DFT results

| Crystal | Space group | Case | Method | Remark | Result |
|---|---|---|---|---|---|
| intermetallic Rb4CaCdSn2 | C2/m, monoclinic | - | HSE06 | doubtful: the gap is so narrow that the bands may be crossed or inverted | calculated band gap 0.06 eV |
| Cd2OS | P3m1, trigonal | neutral S monovacancy (V_S), 36-atom cell | r²SCAN | - | calculated widest gap near the Fermi level 0.653 eV; calculated gap between filled and empty levels 0.653 eV |
| Pt3S3Se7V2 | - | neutral Pt monovacancy (v_Pt) (site 2 of 3) in a sheet, 30-atom cell | PBEsol | doubtful: it relaxed to a cell whose proportions differ from the given one's by over 8% | calculated gap between filled and empty levels 0.000 eV |
| intermetallic Fe5Rh | - | film with its surfaces parallel to the (100) planes, about 13 Å thick, with Os for the outermost Fe | HSE06 | - | magnetic moment 2.05 μB/atom |